DFT results

r²SCAN gives an O atom (of a hydroxyl; neighbours Zn at 2.05 Å (which has 5 O), Zn at 2.08 Å (5 O), In at 2.34 Å (5 O); H at 0.973 Å; 0.97 Å from the defect) at interstitial H (charge +1; as a hydroxyl; nearest metals Zn at 2.5 Å, Zn at 2.6 Å, In at 2.7 Å, Zn at 2.9 Å and Zn at 3.0 Å) in a-InGaZnO4 obtained at a quenching rate of 3 K ps⁻¹ (remark: not checked against measurements; a learned potential made the glass; without the cell's charged background, about 0.2 eV higher per unit of positive charge; with the core hole its sign may differ) an initial-state O 1s binding energy relative to the average for oxygen in the defect-free film of 0.85 eV and an initial-state contribution to the O 1s binding energy shift, referenced to the same atom with no defect present of 1.05 eV.
r²SCAN predicts that an O atom (bonded to 2 In, 1 Ga and 1 Zn; 3.51 Å from the defect) at interstitial H (charge -1; as a hydroxyl; nearest metals Ga at 2.4 Å, Zn at 2.7 Å, Ga at 2.8 Å, Zn at 2.8 Å and Zn at 3.0 Å) in amorphous mixed oxide of indium, gallium and zinc in the atomic proportions 3:1:1 (remark: not checked against measurements; a learned potential made the glass; it may ionize in a larger cell; metals trap two of the electrons, and in HSE06 such forms are almost never as stable as charge +1; includes a lasting rearrangement of the glass; without the cell's charged background, about 0.2 eV higher per unit of positive charge; with the core hole its sign may differ) has an initial-state O 1s binding energy relative to the average for oxygen in the defect-free film of -0.35 eV and an initial-state contribution to the O 1s binding energy shift, referenced to the same atom with no defect present of 0.06 eV.
r²SCAN gives an O atom (bonded to 1 In and 2 Ga; 1.80 Å from the defect) at interstitial H (charge +1; as a hydroxyl; nearest metals In at 2.6 Å, Ga at 2.6 Å, In at 2.6 Å, Ga at 2.6 Å and In at 2.9 Å) in amorphous In-Ga-Zn oxide (In:Ga:Zn = 2:1:1) (remark: not checked against measurements; a learned potential made the glass; includes a lasting rearrangement of the glass; without the cell's charged background, about 0.2 eV higher per unit of positive charge; with the core hole its sign may differ) an initial-state O 1s binding energy relative to the average for oxygen in the defect-free film of -0.06 eV and an initial-state contribution to the O 1s binding energy shift, referenced to the same atom with no defect present of -0.25 eV.
r²SCAN predicts that an O atom (bonded to 4 In; 3.41 Å from the defect) at an O vacancy (charge 0; the missing O was bonded to 4 In; nearest metals In at 1.9 Å, In at 2.1 Å, In at 2.3 Å, In at 2.3 Å and In at 3.4 Å) in amorphous mixed oxide of indium, gallium and zinc in the atomic proportions 10:1:1 (remark: not checked against measurements; a learned potential made the glass; with the core hole its sign may differ) has an initial-state O 1s binding energy relative to the average for oxygen in the defect-free film of -0.12 eV and an initial-state contribution to the O 1s binding energy shift, referenced to the same atom with no defect present of -0.09 eV.
r²SCAN gives an O atom (bonded to 1 In, 2 Ga and 1 Zn; to 1 In, 1 Ga and 1 Zn without the defect; 2.45 Å from the defect) at interstitial H (charge -1; as H on metal; nearest metals Zn at 1.8 Å, In at 1.9 Å, Ga at 2.7 Å, In at 3.2 Å and Ga at 3.2 Å) in amorphous mixed oxide of indium, gallium and zinc in the atomic proportions 1:3:2 (remark: not checked against measurements; a learned potential made the glass; usually not the lowest form at this charge; without the cell's charged background, about 0.2 eV higher per unit of positive charge; with the core hole its sign may differ) an initial-state O 1s binding energy relative to the average for oxygen in the defect-free film of -0.41 eV and an initial-state contribution to the O 1s binding energy shift, referenced to the same atom with no defect present of 0.08 eV.
r²SCAN predicts that an O atom (bonded to 2 In and 1 Zn; 3.03 Å from the defect) at an O vacancy holding one H (charge +1; as H on metal; the missing O was bonded to 4 In and 1 Zn; nearest metals Zn at 1.9 Å, In at 2.4 Å, In at 2.6 Å, In at 2.8 Å and In at 2.8 Å) in amorphous In-Zn mixed oxide with a molar In-to-Zn ratio of 5:1 (remark: not checked against measurements; a learned potential made the glass; without the cell's charged background, about 0.2 eV higher per unit of positive charge; with the core hole its sign may differ) has an initial-state O 1s binding energy relative to the average for oxygen in the defect-free film of 0.12 eV and an initial-state contribution to the O 1s binding energy shift, referenced to the same atom with no defect present of 0.20 eV.
r²SCAN predicts that an O atom (bonded to 3 Ga; 2.85 Å from the defect) at an O vacancy holding two H (charge 0; as two H on metals; the missing O was bonded to 3 Ga; nearest metals Ga at 1.6 Å, Ga at 1.8 Å, Ga at 2.7 Å, Ga at 2.8 Å and Ga at 3.4 Å) in amorphous Ga2O3 (remark: not checked against measurements; a learned potential made the glass; with the core hole its sign may differ) has an initial-state O 1s binding energy relative to the average for oxygen in the defect-free film of 0.00 eV and an initial-state contribution to the O 1s binding energy shift, referenced to the same atom with no defect present of 0.17 eV.
r²SCAN gives an O atom (bonded to 2 In and 1 Zn; 2.52 Å from the defect) at an O vacancy (charge 0; the missing O was bonded to 3 In; nearest metals In at 1.3 Å, In at 2.2 Å, In at 3.0 Å, Zn at 3.3 Å and In at 3.3 Å) in amorphous mixed oxide of indium, gallium and zinc in the atomic proportions 5:1:6 (remark: not checked against measurements; a learned potential made the glass; includes a lasting rearrangement of the glass; with the core hole its sign may differ) an initial-state O 1s binding energy relative to the average for oxygen in the defect-free film of -0.23 eV and an initial-state contribution to the O 1s binding energy shift, referenced to the same atom with no defect present of 0.24 eV.